Simulation summary

1. C12H11BrO4 (P-1): r2SCAN+rVV10 distance to the convex hull 271 meV/atom, E_coh 4.93 eV atom⁻¹, mass density 1.85 g/cm3
2. YHf2Pd9 (P4/mmm): r2SCAN meta-GGA Y 4d partial density of states at the Fermi level per eV per Y atom 0.14, Hf 5d partial density of states at the Fermi level per eV per Hf atom 0.18, Pd 4d partial density of states at the Fermi level per eV per Pd atom 0.022
3. WSCl4 (P-1): r2SCAN+U+rVV10 distance between the nearest tungsten and sulfur atoms 2.08 Å, distance between the nearest tungsten and chlorine atoms 2.29 Å
4. HfCu3Zn (P21/m): r2SCAN meta-GGA NN Cu–Cu separation 2.42 Å, distance between the nearest copper and zinc atoms 2.45 Å, distance between the nearest hafnium and copper atoms 2.67 Å
5. Ta2Ni2Rh (P4/mbm): r2SCAN meta-GGA position of the reflectivity dip 520 nm, reflectance at the local minimum of the reflection spectrum 47 %
6. YMgZn10 (Pmmm): r2SCAN meta-GGA V_zz(Y) 1.23 ×10²¹ V/m², quadrupole asymmetry parameter for yttrium 0.45, V_zz(Mg) 1.13 ×10²¹ V/m², quadrupole asymmetry parameter for magnesium 0.09, magnitude of e²qQ/h at the Mg site 5.44 MHz, max. NQR freq. (Mg) 1.63 MHz
7. C14H12BrN5O2 (P-1): HSE06 hybrid DFT calculated electronic band gap 3.0 eV
8. Sr3CaRhO6 (R-3c): r2SCAN meta-GGA density-of-states mass of conduction electrons 5.1 m_e, electron effective density of states (Nc) at 300 K 2.9e+20 cm^-3, energy difference from the first conduction band to the next with the same spin 0.00 eV, energy distance to the bottom of the conduction band of opposite spin 2.37 eV, effective hole mass 3.1 m_e, DOS effective mass m*_DOS (holes) 3.8 m_e
9. Zr2Pt2Al (P4/mbm): r2SCAN meta-GGA number of electrons in occupied 4d states per Zr atom 3.0, Zr 4d-band center vs. E_F (occupied states) -2.86 eV, number of electrons in occupied 5d states per Pt atom 8.9, Pt 5d-band center vs. E_F (occupied states) -4.08 eV, number of electrons in occupied 3p states per Al atom 2.4, Al 3p-band center vs. E_F (occupied states) -2.85 eV
10. RhZn2 (Pnma): r2SCAN meta-GGA color coordinate L* 79, color coordinate a* 1, b* 5, C* value in CIELAB color space 6
11. Ru4PdAl5 (P4/mmm): r2SCAN meta-GGA width of the hyperbolic frequency range 0.00 eV, average interband ε₂ between 800 and 2500 nm 20
12. C4H10Al3FNO13P3 (P-1): r2SCAN+rVV10 mean Bader basin volume V_Bader of N 10.9 Å³, mean Bader basin volume V_Bader of H 5.7 Å³, mean Bader basin volume V_Bader of Al 3.4 Å³, mean Bader basin volume V_Bader of C 7.9 Å³, mean Bader basin volume V_Bader of P 2.7 Å³, mean Bader basin volume V_Bader of O 17.1 Å³
13. Ca3Mg2Ag (Cmmm): r2SCAN meta-GGA ρλ along the worst axis 15.1 ×10⁻¹⁶ Ω m²
14. C5H6FN3O3 (P2_1/m): r2SCAN+rVV10 elastic tensor component C44 0.7 GPa, elastic tensor component C55 17.7 GPa, elastic tensor component C66 2.7 GPa, elastic tensor component C15 -12.4 GPa, elastic tensor component C25 -1.1 GPa, elastic tensor component C35 -15.3 GPa
15. Ba5MnN5 (C2/m): r2SCAN meta-GGA first-order pressure coefficient of the electronic gap -10.0 meV/GPa, calculated derivative of the band gap with respect to ln V 0.35 eV, calculated hydrostatic deformation potential of the lowest direct gap (dE/d ln V) 0.65 eV, relative change in magnetic moment per unit volumetric strain, (dM/M)/(dV/V) 0.17, bulk modulus 35.2 GPa
16. CaAuGa (P-6m2): r2SCAN meta-GGA avg. Bader charge (Ca) 1.42 e, avg. Bader charge (Au) -1.26 e, avg. Bader charge (Ga) -0.16 e
17. TaNb2WSe8 (Imm2): r2SCAN+rVV10 average volume per atom 22 A^3/atom
18. orthorhombic Pr2SiO4Te: r2SCAN meta-GGA number of electrons in occupied 5d states per Pr atom 1.4, barycentre of the filled part of the Pr 5d band referenced to the valence band edge E_v -4.26 eV, number of electrons in occupied 3p states per Si atom 0.9, barycentre of the filled part of the Si 3p band referenced to the valence band edge E_v -6.41 eV, number of electrons in occupied 2p states per O atom 5.0, barycentre of the filled part of the O 2p band referenced to the valence band edge E_v -4.81 eV
19. MnGa2TeS3 (P1): r2SCAN meta-GGA average volume per atom 24 A^3/atom
20. SmTbY2N4 (P2/m): r2SCAN meta-GGA (remark: 4f levels left out) distance to the convex hull 7 meV/atom, mass density 7.46 g/cm3
21. MgHf2Co3 (P4/mmm): r2SCAN meta-GGA plasma frequency 3.31 eV, rms electron group velocity at E_F 3.61 ×10⁵ m/s, bulk resistivity × electron mean free path 20.0 ×10⁻¹⁶ Ω m², lowest Drude plasma frequency 1.88 eV, maximum plasma frequency 3.83 eV, ρλ product along the best axis 15.1 ×10⁻¹⁶ Ω m²
22. Pb2(AsF6)(HF2)F2 (P-1): r2SCAN+rVV10 DOS effective mass m*_DOS (holes) 3.1 m_e, effective valence band density of states (300 K) 1.4e+20 cm^-3, energy separation ΔE to the next valence band 0.26 eV
23. ErNiIn (P-62m): r2SCAN meta-GGA volume-normalised absorption cross-section of a small spherical particle in water over 400–700 nm 15 μm²/μm³, volume-normalised absorption cross-section of a small spherical particle in water over 700–1350 nm 6.4 μm²/μm³
24. CaMo2Ge2C (P4/mmm): r2SCAN meta-GGA spectral reflectance R(λ) at 450 nm 44 %, spectral reflectance R(λ) at 550 nm 54 %, spectral reflectance R(λ) at 633 nm 53 %, spectral reflectance R(λ) at 650 nm 54 %
25. ZrF (R-3m): r2SCAN+rVV10 unscreened free-electron (Drude) plasma energy 1.55 eV, minimum Drude plasma frequency over polarization directions 0.77 eV, lowest plasmon frequency 6.99 eV, solar absorptance α_s (opaque) 64 %, daylight transmittance of a 10 nm film 44 %, width of the hyperbolic frequency range 0.00 eV
26. NiPd12Cu3 (P4/mmm): r2SCAN meta-GGA net magnetization 0.2 μB/atom
27. InRhBr6 (C2): r2SCAN+rVV10 electron effective mass 2.10 m_e
28. Y2Pt (Cmc2_1): r2SCAN meta-GGA ρλ along the worst axis 38.7 ×10⁻¹⁶ Ω m²
29. CaNb4O8 (Cm): r2SCAN meta-GGA elastic tensor component C44 98.1 GPa, elastic tensor component C55 108 GPa, elastic tensor component C66 101 GPa, elastic tensor component C15 -30.2 GPa, elastic tensor component C25 -11.6 GPa, elastic tensor component C35 -27.5 GPa
30. CaLa3Ir (P-1): r2SCAN meta-GGA shear modulus G 12.1 GPa, Young's modulus of elasticity 30.4 GPa, Poisson's ratio 0.25, mass density 5.89 g/cm3, bulk modulus 20.4 GPa, universal anisotropy index A^U 0.77
31. Sc2Au6In (C2/m): r2SCAN meta-GGA color coordinate L* 78, color coordinate a* -1, b* 2, C* value in CIELAB color space 2
32. BaCu4Se4 (I4/m): r2SCAN meta-GGA Fermi-level density of states 0.81 per eV per atom